crystal, symmetry, system, method, remark, result
Sc3CoPt2, P4/mmm, +0.75% biaxial strain in the (001) plane, CHGNet 0.3.0 (machine-learned potential), -, "energy relative to the unstrained cell 0.036 meV/atom; mean in-plane stress, positive in tension 0.106 GPa"
SmRh3B, Pm-3m, -, SevenNet-l3i5 (machine-learned potential), -, longitudinal speed of sound in a polycrystal 4.847 km/s; transverse speed of sound in a polycrystal 2.177 km/s; elastic Debye temperature 294.6 K
NaLi2AcP2, P-3m1, -, HSE06, -, volume 20.1 Å³/atom
Ge5C3, P-43m, -, PBEsol, without LO-TO splitting, highest zone-center phonon 611 cm-1
ordered TaTe4I0.5Cl0.5, C2, -, LDA, -, electron effective mass 0.49 m_e
In6O3N2, C2/m, -, HSE06, -, volume 15.1 Å³/atom
Ga3AlNAs3, Pmm2, -, PBEsol, -, volume 19.1 Å³/atom
CuCdAlS3, Cm, -, LDA, -, calculated smallest direct gap 0.597 eV
FePd6Ni2, Fmmm, (001) in-plane biaxial strain of +2.4%, PET-OMat-S (machine-learned potential), -, "energy relative to the unstrained cell 8.226 meV/atom; mean in-plane stress, positive in tension 3.753 GPa"
Mg2GdLi, I4/mmm, -, HSEsol, -, bulk modulus 32 GPa
ordered Sc2P0.5As0.5Bi, Imma, "C2/m chemical order, 46% hetero-pairs", r²SCAN, -, formation energy -1.21 eV/atom
Cu2InMnSe4, I-42m, -, LDA, doubtful: it includes the strain energy of another functional's geometry, formation energy -0.18 eV/atom
Ti8Fe6IrPt, I4/mmm, -, PET-OMat-S (machine-learned potential), -, bulk modulus 183 GPa
YGaGe, P63/mmc, -, WC, -, density of states within about 0.2 eV of the Fermi level 0.316 states/eV per atom
CuAl4MnSe8, R3m, -, r²SCAN, -, formation energy -0.87 eV/atom
CdPb5O6, -, freestanding sheet, LDA, -, ionization potential 4.52 eV